DFT results

Formula; Case; Method; Remark; Energy of the transition state less that on the clean surface, both relative to the gas [eV]
H2O2(ads) → OOH(ads) + H(ads) on Mo(110) at a PF3 precoverage of 3.6 nm⁻²; 1.12 nm² surface supercell; rev-vdW-DF2; "this method missed its lab check on clean surfaces' barriers; only an estimate, as no saddle converged; a reactant or product has no intact minimum; the clean surface's value is doubtful"; -0.14
reaction Ru(tmm)(CO)3* → Ru(CO)3* + tmm* on Ru(10-15) precovered with 8.9 CO per nm²; 1.69 nm² cell, tmm: trimethylenemethane; rev-vdW-DF2; "this method missed its lab check on clean surfaces' barriers; the saddle has no imaginary mode on a rigid slab; the clean surface's value is doubtful"; 2.54
the reaction Rh(C2H4)2(acac)* → Rh(CH3C(O)CHC(CH2)O)(C2H4)2* + H* on Rh(111) precovered with 1.3 acac per nm²; 1.57 nm² cell, acac: acetylacetonate; RPBE//rev-vdW-DF2; -; 0.67
reaction Ir(MeCp)(cod)* + O* → Ir(cyclo[CCH2CH2CHCHCH2CH2CH])(MeCp)* + OH* on Ir(111) precovered with 5.0 O per nm²; 1.61 nm² cell, cod: 1,5-cyclooctadiene; r²SCAN+rVV10//rev-vdW-DF2; "the same calculation in rev-vdW-DF2 missed its lab check on clean surfaces' barriers; the clean surface's cell may differ in width"; -0.02
dissociation of adsorbed AlH(CH3)2 into Al(CH3)2* and H* on the Al/Ni-terminated (110) surface of NiAl at a Cp precoverage of 2.4 nm⁻²; 1.64 nm² surface supercell; RPBE//rev-vdW-DF2; "the layer rearranges into a higher form than its reference, and a lower one may exist; the search may have missed a lower arrangement of the layer; the clean surface's cell may differ in width"; 0.57
the reaction SiH3N(CH3)2* → SiH2N(CH3)2* + H* on Si-terminated CoSi2(111) precovered with 1.3 iPr-amd per nm²; 1.49 nm² cell, iPr-amd: N,N'-diisopropylacetamidinate; RPBE//rev-vdW-DF2; "the clean surface was searched harder than the layer; the clean surface's cell may differ in width; the clean surface's value is doubtful"; 1.67
dissociation of adsorbed H2 into 2 adsorbed H on Si-terminated NiSi2(111) precovered with Si at 13.0 atoms/nm²; 1.15 nm² surface supercell; optB88-vdW//rev-vdW-DF2; "the same calculation in rev-vdW-DF2 missed its lab check on clean surfaces' barriers; the surface itself rearranges; it binds differently on the clean surface"; -0.29
adsorbed SiH3N(CH3)2 → adsorbed SiH2N(CH3)2 + adsorbed H on Ni/Si-terminated NiSi(111) bearing 1.9 acac ligands per nm²; 1.54 nm² cell, acac: acetylacetonate; optB88-vdW//rev-vdW-DF2; "the same calculation in rev-vdW-DF2 missed its lab check on clean surfaces' barriers; the saddle has no imaginary mode on a rigid slab; it binds differently on the clean surface; the clean surface's cell may differ in width; the clean surface's value is doubtful"; 0.84
the reaction SiH3Cl* → SiH3* + Cl* on Si-terminated TaSi2(10-12) precovered with 11.8 Si per nm²; 1.53 nm² cell; optB88-vdW//rev-vdW-DF2; "the same calculation in rev-vdW-DF2 missed its lab check on clean surfaces' barriers; it binds differently on the clean surface"; 0.50
the reaction MoCl4* + H* → MoCl3* + HCl* on Si-terminated Mo3Si(110) precovered with 14.8 H per nm²; 1.35 nm² cell; rev-vdW-DF2; "this method missed its lab check on clean surfaces' barriers; the layer rearranges into a higher form than its reference, and a lower one may exist; the clean surface's value is doubtful; the barrier may be too low, as DFT didn't follow the whole path; only an estimate, as no saddle converged"; 1.89
SiH4* scission to SiH3* + H* on Si-terminated PtSi (011) (axis convention b < a < c) precovered by 5.7 F nm⁻²; 1.58 nm² surface supercell; optB88-vdW//rev-vdW-DF2; "the same calculation in rev-vdW-DF2 missed its lab check on clean surfaces' barriers; the layer has a lower arrangement that the search missed; the surface itself rearranges; counts from the reactant's rearranged layer; it binds differently on the clean surface"; 0.07
Si3H8* → SiH3SiHSiH3* + H* on Co/Si-terminated CoSi(100) with 3.4 preadsorbed CO per nm²; 1.17 nm² surface supercell; optB88-vdW//rev-vdW-DF2; "the same calculation in rev-vdW-DF2 missed its lab check on clean surfaces' barriers; the barrier may be too low, as DFT didn't follow the whole path; the clean surface's value is doubtful"; 0.74
the reaction Ta(CH3O)4* → Ta(CH3O)3* + CH3O* on Al-terminated Al3Ta(110) precovered with 10.8 O per nm²; 1.4 nm² cell; optB88-vdW//rev-vdW-DF2; "the same calculation in rev-vdW-DF2 missed its lab check on clean surfaces' barriers; the layer has a lower arrangement that the search missed; the barrier may be too high, as the path starts above the reactants' lowest state; the saddle has no imaginary mode on a rigid slab; the surface itself rearranges; counts from the reactant's rearranged layer; the barrier may be too low, as DFT didn't follow the whole path"; -0.42
dissociation of adsorbed AlI3 into AlI2* and I* on the Al/Sc-terminated (111) surface of Al3Sc at a Cp precoverage of 3.0 nm⁻²; 2.03 nm² surface supercell; r²SCAN+rVV10//rev-vdW-DF2; "the same calculation in rev-vdW-DF2 missed its lab check on clean surfaces' barriers; may include a further rebuilding of the surface; it binds differently on the clean surface; the clean surface's cell may differ in width"; 1.76